Within HISS, an O3≡Si• dangling bond near the SiO2/Si(110) interface (4.3 Å into the amorphous SiO2 from interface 2, total charge 0, reaction: Si• + H2O → Si-OH + H) (remark: one path at one site in one model; an end point may not be fully relaxed; the path dips below its start; not checked against measurements) is found to have an energy of the initial state relative to the neutral dangling bond alone and H2O in the gas of 0.04 eV. a Ge dangling bond with two Ge and one Si back-bond near the SiO2/Si0.25Ge0.75(001) interface, the Si0.25Ge0.75 relaxed (0.5 Å into the Si0.25Ge0.75 from interface 2, total charge 0, reaction: Ge• + H2O → Ge-OH + H) was studied in HISS (remark: one path at one site in one model; the released atom ends up bonded, not free; an end point may not be fully relaxed; not checked against measurements), where its energy of the initial state relative to the neutral dangling bond alone and H2O in the gas equals -0.11 eV.